{"formula": "4H-SiC", "case": "W incorporated on the Si sublattice, 4H, Si(k) site, neutral charge state, 2 unpaired electrons, defect concentration 1×10²⁰ cm⁻³, directionally averaged", "xc": "PBEsol (partly with r²SCAN force constants) + T-matrix and Boltzmann transport", "remark": "the same calculation in r2SCAN missed its lab check; leaves out scattering by the defect's spin or reorientation; from a small supercell, whose images affect the defect strongly", "lattice thermal conductivity at 300 K with a boundary scattering length of 20 nm [W/(m K)]": 25.0, "lattice thermal conductivity at 300 K with a boundary scattering length of 100 nm [W/(m K)]": 52.4, "lattice thermal conductivity at 300 K with a boundary scattering length of 1000 nm [W/(m K)]": 79.1}
{"formula": "glassy InGaZnO₄", "case": "Zn atom (bonded to 4 O; 3.85 Å from the defect) at an O vacancy holding two H (charge 0; as two H on metals; the missing O was bonded to 2 In, 1 Ga and 1 Zn; nearest metals In at 2.1 Å, Zn at 2.2 Å, Ga at 2.3 Å, In at 2.6 Å and Zn at 3.0 Å)", "xc": "r²SCAN", "remark": "such values missed their lab check; a learned potential made the glass; the sign means little, as η is near 1", "⁶⁷Zn NQCC (C_Q) [MHz]": -21.9, "EFG tensor asymmetry": 0.94}
{"formula": "gaseous YI2(OH)⁺", "case": "doublet, rearranged, cation of: hydroxodiiodoyttrium", "xc": "ωB97X-D3(BJ)", "net Hirshfeld charge on the Y atom [e]": 1.02, "Hirshfeld partial charge on each iodine atom [e]": 0.09, "Hirshfeld spin population on the Y atom": 0.01, "Hirshfeld spin population on each I atom": 0.49}
{"formula": "alpha-quartz GeO₂", "sg": "P3₁21, no. 152", "case": "As at an interstitial site, in the most stable geometry along its diffusion pathway", "xc": "PBEsol", "remark": "a rival form or path lies close; not checked against measurements", "relaxation volume ΔV_rel of the +3 charge state, Fermi energy at the valence band edge [Å3]": 9.0, "ΔV_rel (q = +3, E_F = E_C) [Å3]": 23.9}
{"formula": "amorphous Si3N4 with 4.3 NH2 and 4.3 NH per nm²", "case": "(cyclopentadienyl)tris(dimethylamido)hafnium adsorbed on a full inhibitor layer of acetic acid (bound by AcOH + NH2* → C2H3O2* + NH3; 4.3 per nm²), less one molecule per cell,, 1.16 nm² cell", "xc": "transition-state theory on rev-vdW-DF2//r²SCAN+rVV10", "remark": "not checked against measurements; one patch of a glass that a learned potential made; the slab has a lower form; with estimated vibrations", "log10 k_des (k_des in s⁻¹) for desorption of the intact molecule at 150 °C": 11.8}
{"formula": "gas-phase abstraction Pt(CH3)2(cod) + H → Pt(CH2)(CH3)(cod) + H2", "case": "cod: 1,5-cyclooctadiene", "xc": "ωB97X-D3(BJ)", "Hirshfeld atomic charge of platinum in product 1 [e]": 0.35, "second-product H–H separation for the newly formed bond [Å]": 0.76, "second-product Mayer bond order for the new H-H bond": 1.00}
{"formula": "Zr₂Si", "sg": "I4/mcm, no. 140", "case": "randomly distributed Si vacancies, mean over directions with stationary atoms, defect-to-lattice-site ratio 6.2:100, or 19% of the silicon positions", "xc": "PBEsol + Kubo-Greenwood", "remark": "not checked against measurements", "residual electrical resistivity [μΩ·cm]": 96.2, "residual resistivity per unit defect concentration [μΩ cm per % of sites]": 16}
{"formula": "amorphous In-Ga-Zn oxide (In:Ga:Zn = 2:1:3)", "case": "Ga atom (bonded to 4 O; 2.38 Å from the defect) at interstitial H (charge +1; as a hydroxyl; nearest metals Ga at 2.4 Å, In at 2.6 Å, In at 2.7 Å, In at 2.8 Å and In at 3.1 Å)", "xc": "r²SCAN", "remark": "not checked against measurements; a learned potential made the glass; without the cell's charged background, about 0.2 eV higher per unit of positive charge; with the core hole its sign may differ", "initial-state Ga 1s core-level binding energy shift relative to the Ga average in the defect-free film [eV]": 0.09, "ΔE_B(Ga 1s, initial state) with respect to the same site in the defect-free cell [eV]": 0.22}
{"formula": "gaseous ZrCl2(OtBu)⁺", "case": "singlet, cation of: (tert-butoxo)dichlorozirconium", "xc": "ωB97X-D3(BJ)", "r(Zr-Cl) (center to ligand) [Å]": 2.283, "Zr–O interatomic distance [Å]": 1.812, "bond angle ∠(Cl–Zr–Cl) [°]": 112, "∠Cl–Zr–O [°]": 109}
{"formula": "glassy Ga₂O₃", "case": "Ga atom (neighbours O at 1.78, 1.85, 1.89, 1.91 and 2.32 Å; nearest metal Ga at 2.92 Å; 4.92 Å from the defect) at an O vacancy (charge +1; the missing O was bonded to 3 Ga; nearest metals Ga at 1.9 Å, Ga at 2.4 Å, Ga at 3.0 Å, Ga at 3.2 Å and Ga at 3.7 Å)", "xc": "r²SCAN", "remark": "not checked against measurements; a learned potential made the glass; this method's Ga and In couplings were 30 to 70% too small in two measured radicals; the isotropic part lacks core polarization; this form is never the stable one in HSE06", "Ga-69 isotropic HFCC [MHz]": 25.4, "principal hyperfine parameter A_ii(⁶⁹Ga), smallest by absolute value [MHz]": 24.2, "⁶⁹Ga hyperfine tensor eigenvalue of second-largest magnitude [MHz]": 24.9, "largest-magnitude principal component of the gallium-69 hyperfine interaction [MHz]": 27.1}
{"formula": "transition state for the gas-phase silylation reaction RhCl(CO)₂ + SiH₂Cl₂ → Rh(SiHCl₂)(CO)₂ + HCl", "case": "singlet pathway, elementary step 2 of 2", "xc": "ωB97X-D3(BJ)", "imaginary frequency magnitude [1/cm]": 464, "length of the extra rhodium-hydrogen bond connecting the two reaction partners [Å]": 1.68, "Rh-H Mayer bond order (extra bond between the reactants)": 0.44, "total Hirshfeld charge of the reactant 1 fragment [e]": 0.10}
{"formula": "(CH₃)₃CN adsorbed on the Si-terminated (101̄1) surface of hexagonal MoSi₂", "xc": "r²SCAN+rVV10//rev-vdW-DF2", "remark": "the same calculation in rev-vdW-DF2 missed its lab check", "energy of formation from CH₄(g), NH₃(g) and H₂(g) [eV]": 2.06}
{"formula": "Al(CH₃CH(CH₂)CH₃)3Cl/NiAl(110) (Al/Ni termination)", "xc": "r²SCAN+rVV10//rev-vdW-DF2", "remark": "the same calculation in rev-vdW-DF2 missed its lab check", "formation energy (reference phases: Al(s), CH₄(g), HCl(g), H₂(g)) [eV]": 6.41}
{"formula": "Al3Sc", "sg": "Pm-3m", "case": "free-standing 0.61 nm thick (100) film, 3 atomic layers, both faces Al-terminated, with 6 F atoms/nm² adsorbed in an ordered layer on the top face", "xc": "r²SCAN", "relaxed interlayer spacing d_1,2 (layers numbered from the top) [Å]": 2.006, "relaxed interlayer spacing d_2,3 (layers numbered from the top) [Å]": 2.053}
{"formula": "amorphous SiO₂ with 1.4 × 10¹⁴ free OH groups/cm²", "case": "etch step (*O)3Si(OH) + HF(g) → (*O)2SiF(OH) + *OH (HF breaking the Si-O back bond), Si center with Si-O distances of 1.62, 1.64, 1.64 and 1.66 Å before reaction, 1.64 Å bond cleaved, 1.45 nm² simulation cell", "xc": "rev-vdW-DF2//r²SCAN+rVV10", "remark": "r2SCAN+rVV10 missed its lab check on barriers; a lower adsorbed state, with the proton already passed, may exist; one patch of a glass that a learned potential made; one site of one small amorphous model; the surface is metastable, as it has a lower form", "E(TS) − E(adsorbed reactants) [eV]": 1.09}
{"formula": "a single Cu adatom on Cu(111) with Ni in a quarter of its top layer", "xc": "r²SCAN+rVV10", "remark": "this method missed its lab check on metal adatoms; the added element's arrangement is assumed", "adatom adsorption energy, E_ads = E(slab+atom) − E(slab) − E(atom) [eV]": -3.265}